DFT results

* Ba6Ru2N6O [R-3, #148]: HSE (remark: doubtful) calculated band-gap energy 0.8 eV
* CaInN [P4/nmm], (100) surface, 10.9 Å film: HSE calculated band-gap energy 0.0 eV